Calculated properties

Calculations on the recoil ejection of F from the surface of rearranged amorphous Al2O3 with OH, then modified by adding 0.9 HF per nm² (F atom 0.72 Å below the topmost atom, with 1 F-Al bond to the surface, 8.697 eV recoil along the outward surface normal, 1.11 nm² cell, 0 K, single trajectory) with r2SCAN molecular dynamics (remark: a learned potential made the glass) yield a gain in potential energy (at 5.89 fs) of 1.32 eV, a gain in potential energy (at 12.51 fs) of 2.97 eV, a gain in potential energy (at 18.81 fs) of 4.06 eV, a gain in potential energy (at 27.42 fs) of 5.13 eV, a gain in potential energy (at 37.92 fs) of 5.90 eV and a gain in potential energy (at 48.42 fs) of 6.28 eV.
With transition-state theory on PBEsol with r2SCAN+rVV10's prefactor, we obtain for a lone W atom adsorbed on Au(111) with both in-plane lattice constants expanded by 3% (remark: not checked against measurements; the adatom is metastable, as it's lower once it enters or rearranges the surface; the prefactor is assumed, and may be tenfold off; only a scale, as the barrier is under 3 kT) a rate per path of exchange with a surface atom (25 °C) of 8.5e+11 s⁻¹, a rate per path of exchange with a surface atom (100 °C) of 1.1e+12 s⁻¹, a rate per path of exchange with a surface atom (250 °C) of 1.5e+12 s⁻¹ and a rate per path of exchange with a surface atom (400 °C) of 1.8e+12 s⁻¹.
With LAK on r2SCAN geometries, we obtain for In2O3:F (Ia-3, [F] = 4.8×10²⁰ cm⁻³, 1.04% of O sites) (neutral dopants on a regular lattice, r2SCAN cell of the dopant-free crystal, SOC off) (remark: not checked against measurements) a dopant scattering potential for electrons (rms matrix element times cell volume, between states 0.54 Å⁻¹ apart and 0.99 eV from the band edge) of 51 eV Å³.
Calculations on CO adsorbed on Si-terminated PtSi(011) (axes b < a < c) carrying 12.7 preadsorbed Pt per nm² (surface cell area 1.58 nm²) with optB88-vdW//rev-vdW-DF2 (remark: the same calculation in rev-vdW-DF2 missed its lab check on clean surfaces; the surface itself rearranges; the layer rearranges into a lower form than its reference; an adsorbed state may be short-lived; the layer has a lower arrangement that the search missed; the layer is metastable) yield an adsorption energy (negative if bound) of -1.80 eV and a change in adsorption energy from the clean surface (positive if weaker) of -1.19 eV.
Calculations on a bilayer of α-In2Se3-type Ga2Te3 (fourfold side up) on α-In2Se3-type Ga2Te3 (fourfold side down) in AbBcA BcAaB stacking (stacking written from the bottom layer up, anion sites capitalized) with rev-vdW-DF2 with spin-orbit coupling (remark: not checked against measurements; rough, as the gap is nearly or fully closed; a layer's own planes slip at some shifts, so it may keep its form only by symmetry) yield a valence band maximum relative to the vacuum above (at Γ) of -4.454 eV, a share of the valence band maximum on layer 1 from the bottom of 50 %, a share of the valence band maximum on layer 2 from the bottom of 50 %, a conduction band minimum relative to the vacuum above (at 0.83 of the way from Γ to M) of -4.493 eV, a share of the conduction band minimum on layer 1 from the bottom of 50 % and a share of the conduction band minimum on layer 2 from the bottom of 50 %.
Calculations on a C atom (in C2H6N; bonded to 3 H and N, and to Ta of the surface; one of 2 alike) of reacted SiMe2(NMe2)2 (split into C4H12NSi (on Ta) and C2H6N (on Ta)) on bare θ-TaN(0001), ending in Ta (areal coverage of 1.12 per square nanometer) with r2SCAN on r2SCAN+rVV10 geometries (remark: the surface is metastable, as it has a lower form; other products may be lower) yield a Bader charge of C (ground state) of 0.19 e, a Bader charge of C (with the core hole, counting its charge) of -0.83 e, an adsorbate's gain of Bader electrons with the core hole (which overstates the charge transfer) of 0.67 and a range of the initial-state C 1s shifts over the like atoms (highest less lowest) of 0.06 eV.
With optB86b-vdW on r2SCAN geometries, we obtain for Ni solute in AuAl2 (purple plague) (#225) (Δμi ≤ 0 and vacancy E_f ≥ 0 as the only bounds on the rich limits, no limits from other compounds) (remark: the same calculation in r2SCAN missed its lab check; this route is in doubt) an equilibrium activation energy of diffusion by Al vacancies, from its most stable site (Au-rich) of 2.35 eV and an equilibrium activation energy of diffusion by Al vacancies, from its most stable site (Al-rich) of 4.99 eV.
Calculations on the tetragonal polymorph of HfO2 (P42/nmc) with 6.25% of its cation sites taken by Ba and 6.25% by W (zero external stress, random alloy modelled by one Hf28Ba2W2O64 SQS) with r2SCAN+rVV10 (remark: this method missed its lab check; the tetragonal cell is distorted, and is tetragonal only on average) yield a mean static permittivity (at fixed strain) of 34.6, a lowest principal static permittivity (at fixed strain) of 23.3, a middle principal static permittivity (at fixed strain) of 35.8 and a highest principal static permittivity (at fixed strain) of 44.8.
Calculations on an O atom (neighbours Zn at 1.94 Å (which has 3 O), Zn at 1.97 Å (4 O), Zn at 1.99 Å (3 O), Zn at 2.03 Å (4 O); 2.61 Å from the defect) at an O vacancy (charge 0; the missing O was bonded to 2 In and 2 Zn; nearest metals In at 1.7 Å, Zn at 1.7 Å, In at 2.4 Å, Zn at 2.7 Å and Zn at 3.1 Å) in amorphous In-Ga-Zn-O (In:Ga:Zn = 5:1:6) with r2SCAN ΔSCF (remark: not checked against measurements; a learned potential made the glass) yield a core-level O 1s binding-energy shift (relative to its element's mean in the defect-free film) of 0.39 eV.
Calculations on the reaction C6H6* → cyclo[CCHCHCHCHCH]* + H* on Si/Ti-terminated Ti5Si3(0001) with rev-vdW-DF2 (remark: not checked against measurements; the program warned about an electronic state) yield a reaction energy (each species adsorbed separately) of -0.83 eV.
With ωB97M-V/C-PCM//B3LYP-D4, we obtain for aqueous Si–N hydrolysis of the Si(NH2)3-NH2 cluster model of SiN_x with water as the attacking species (1 M etchant, no further explicit water, associative path) (remark: this method missed its lab check) a Gibbs energy of the reactant complex relative to the separated reactants (25 °C) of 7.7 kJ/mol, a Gibbs energy of the first transition state relative to the separated reactants (Si-O forms and H transfer, 25 °C) of 108.3 kJ/mol, a Gibbs energy of the intermediate relative to the separated reactants (adduct, 25 °C) of 2.4 kJ/mol, a Gibbs energy of the second transition state relative to the separated reactants (Si-N breaks, 25 °C) of 0.2 kJ/mol and a Gibbs energy of the product complex relative to the separated reactants (25 °C) of -41.9 kJ/mol.
With LDA on rescaled PBEsol geometries, we obtain for the surface step with line direction [011] on the (100) plane of Pt (platinum) (#225) (no reconstruction, monolayer-high, from the (3 -1 1) vicinal surface with 4.2 Å wide terraces) (remark: the same calculation in r2SCAN+rVV10 missed its lab check) a step formation energy per period of 148 meV and a step formation energy per length of 53.5 meV/Å.
Calculations on P_i in MgZnO2 (#26) (ordered phase of the alloy) with hybrid DFT (HSE06) (remark: this charge state isn't settled) yield a distance from the P atom to its nearest neighbour, O (charge +5) of 1.53 Å, a distance from the P atom to its nearest neighbour, O (charge +3) of 1.58 Å, a distance from the P atom to its nearest neighbour, O (charge +1) of 1.58 Å, a distance from the P atom to its nearest neighbour, O (charge 0) of 1.58 Å and a distance from the P atom to its nearest neighbour, O (charge -1) of 1.70 Å.
With r2SCAN+rVV10, we obtain for polar Pca2₁ HfO2 containing Gd on 6.25% of cation sites together with compensating O-site vacancies on 1.56% of O sites (in-plane cell vectors of the polar phase's (001) plane scaled by -1% biaxial strain, own orientation of lowest energy, one special quasi-random Hf30Gd2O63 cell) (remark: not checked against measurements) a shortest edge of the pseudocubic cell of 4.986 Å, a middle edge of the pseudocubic cell of 5.110 Å and a longest edge of the pseudocubic cell of 5.198 Å.
With PW6B95-D3(BJ)//ωB97X-D3(BJ), we obtain for the gas-phase insertion reaction of SiF2 with VCl4 giving V(SiClF2)Cl3 (remark: the same calculation in ωB97M-V missed its lab check on activation energies) an activation enthalpy at 298 K (from separated reactants, doublet path) of -7.3 kJ/mol.
Calculations on one Kr atom in GeS2 in non-crystalline form (at rest in the deepest energy well of a single cell, centered 3.7 Å from the closest atom of the undisturbed matrix, with a closest contact of 3.71 Å between Kr and S) with r2SCAN+rVV10 (remark: a learned potential made the glass) yield a harmonic wavenumber of the guest with the glass held still (highest mode) of 30 cm-1, a harmonic wavenumber of the guest with the glass held still (2nd highest mode) of 30 cm-1 and a harmonic wavenumber of the guest with the glass held still (3rd highest mode) of 20 cm-1.
With HISS, we obtain for Pd_Zr in m-zirconia (net magnetization 0 μB (q = 0), 1 μB (q = -1)) (remark: the host also self-traps holes; such values missed their lab check) an emission width at 0 K (hole capture at charge -1) of 0.61 eV.
With DFT (r2SCAN), we obtain for an O vacancy with 2 N in place of 2 O beside it near the interface of orthorhombic HfO2(100) on amorphous SiO2 (0.7 Å from interface 1, on the orthorhombic HfO2 side) (remark: one site in one model; involves a charge at which two N have bonded as N2 or its anion; the defect moves or rebonds away from this site; includes a wider rearrangement of the stack; the same calculation in HSE06 missed its lab check) a transition level above valence band of orthorhombic HfO2 (+4/+3) of 1.54 eV and a transition level above valence band of orthorhombic HfO2 (+3/0) of 2.67 eV.
With hybrid DFT (HSE06), we obtain for the C_Si–C_Si complex in 4H-silicon carbide (lowest formation energy configuration for each q) (remark: the pair may not be bound; a charge isn't stable at this strain; not checked against measurements) a transition level above the valence band top at a hydrostatic volume change of -1.5% (+1/0) of 0.132 eV and a transition level above the valence band top at -2% biaxial strain in the (001) plane (+1/0) of -0.185 eV.
Calculations on an O atom (bonded to 1 In and 2 Ga at 1.83 to 2.07 Å) in amorphous In-Ga oxide (In:Ga = 1:1) (defect-free, quenched sample 7) with HSE06 on r2SCAN geometries (remark: such values missed their lab check; a learned potential made the glass) yield a quadrupole coupling C_Q of ¹⁷O of 5.77 MHz.
With rev-vdW-DF2, we obtain for Ir(CH2CHCH2)(CO)3* → Ir(CH2CHCH)(CO)3* + H* on Ir(111) precovered with 5.6 CO/nm² (surface cell area 1.61 nm²) (remark: this method missed its lab check on clean surfaces' barriers; the barrier may be far too high, as the path may not begin at the reactant's lowest pose) an energy of the transition state relative to the gas-phase reactant of -2.38 eV and an energy of the transition state less that on the clean surface, both relative to the gas of 0.87 eV.
With transition-state theory on rev-vdW-DF2//r2SCAN+rVV10, we obtain for the reaction B-O-H* + InMe3 → B-O-InMe2* + CH4 (next cycle's ligand exchange; following O-H* + BCl3 → O-BCl2* + HCl and then O-BCl2* + H2O → O-BCl(OH)* + HCl and then O-BCl(OH)* + H2O → O-B(OH)2* + HCl; the grafted B is bonded to one O of the surface) on α-cristobalite SiO2(101) slab with 4.9 single Si–OH groups per square nanometer of surface (1.63 nm² supercell) (remark: r2SCAN+rVV10 missed its lab check on barriers) a log10 of the rate of crossing the barrier in s⁻¹ (from the gas at 1 Torr, per free site, 100 °C) of 1.3, a log10 of the rate of crossing the barrier in s⁻¹ (from the gas at 1 Torr, per free site, 200 °C) of 0.9, a log10 of the rate of crossing the barrier in s⁻¹ (from the gas at 1 Torr, per free site, 300 °C) of 0.7, a log10 of the rate of crossing the barrier in s⁻¹ (from the gas at 1 Torr, per free site, 400 °C) of 0.6, a log10 of the rate constant of crossing the barrier in s⁻¹ (from the adsorbed state, 100 °C) of 6.1 and a log10 of the rate constant of crossing the barrier in s⁻¹ (from the adsorbed state, 200 °C) of 7.5.
With DFT (r2SCAN), we obtain for interstitial W in monoclinic HfO2 (P21/c) (net spin 1 μB at charge -3 and 0 μB at charge -4) (remark: one charge is never the lowest (negative U); one charge would lose its carrier to a band) a mass-weighted displacement ΔQ between the charge states (-3/-4) of 6.61 amu^½ Å and a largest displacement of an atom between the charge states (-3/-4) of 0.40 Å.
Calculations on the band of the bend of NH bonded to two Si (2 modes per cell) at the reacting site before the step N-H* + B2H6 → N-B2H5* + H2 on β-Si3N4(0001) with 6.0 NH2 and 6.0 NH per nm² (1.5 nm² cell) with r2SCAN+rVV10 (remark: such values missed their lab check in r2SCAN+rVV10) yield a harmonic wavenumber (intensity-weighted mean) of 1210 cm-1 and a harmonic wavenumber with D in place of H of 1015 cm-1.